DFT results

[HSE06 hybrid DFT] B on Si's site with added H near the interface of SiO2 on Si0.75Ge0.25(001) strained to Si, located in Si0.75Ge0.25, interface 1 at a distance of 3.5 Å (remark: one site in one model): total spin magnetic moment (q = -1) = 1 Bohr magnetons, highest Hirshfeld atomic spin density, on Ge, q = -1 = 0.33 Bohr magnetons
[HSE06 hybrid DFT] O vacancy with 2 N in place of 2 O beside it near the interface of Al2O3 on As-terminated In0.5Ga0.5As(001), located 1.0 Å into the amorphous Al2O3 film from interface 1, the upper As-terminated (001) In0.5Ga0.5As surface (remark: one site in one model): total spin magnetic moment (q = -2) = 0.00 Bohr magnetons
[HSE06 hybrid DFT] interstitial H near the interface of Si3N4 on Si(111), 0.3 Å into the Si from interface 1, bonded to 1 N at charge +1, bonded to 1 Si at charge -1 (remark: one site in one model; its depth differs with its charge): total spin magnetic moment (q = +1) = 0.00 Bohr magnetons, d_min of the H atom (bond to N, q = +1) = 1.014 angstrom, intrinsic atomic orbital charge, H atom, q = +1 = 0.31 e
[HSE06 hybrid DFT] a regular Si atom (as a self-trapping site) near the interface of SiO2 on Si(001) (model 2), 4.9 Å into the amorphous SiO2 from interface 2, at a site bonded to 4 O (remark: one site in one model): total spin magnetic moment (q = 0) = 0.00 Bohr magnetons
[HSE06 hybrid DFT] an O vacancy near the interface of amorphous La2O3 on amorphous SiO2, 6.0 Å into the amorphous SiO2 from interface 1, at a site bonded to 2 Si (remark: one site in one model): total spin magnetic moment (q = -1) = 1 Bohr magnetons, closest Si–Si distance across the vacancy at charge -1 = 5.05 angstrom, highest Hirshfeld atomic spin density, on Si, q = -1 = 0.66 Bohr magnetons
[HSE06 hybrid DFT] Si vacancy near the relaxed Si0.25Ge0.75(001)/SiO2 interface, 8.0 Å deep in Si0.25Ge0.75 from interface 1, site coordinated by 3 Ge and 1 Si (remark: one site in one model; the carrier is trapped on other atoms nearby): total spin magnetic moment (q = +1) = 1 Bohr magnetons, closest Ge–Ge distance across the vacancy at charge +1 = 3.31 angstrom, highest Hirshfeld atomic spin density, on Ge, q = +1 = 0.40 Bohr magnetons
[r2SCAN+rVV10] one N atom on free-standing monolayer h-BN with a four-atom hole (one B and its three neighbours), TS geometry for crossing the membrane (remark: bonds of the sheet break open; changing places with one of the sheet's atoms may be far easier): magnetic moment from the integrated net spin density = 1 Bohr magnetons
[HSE06 hybrid DFT] Ga vacancy near the Al2SiO5/GaN(0001) interface, 4.1 Å deep in GaN from interface 2, the N-polar (000-1) face of GaN in contact with Al2SiO5, 4-fold N coordinated (remark: one site in one model): total spin magnetic moment (q = -3) = 0.00 Bohr magnetons, closest N–N distance across the vacancy at charge -3 = 3.45 angstrom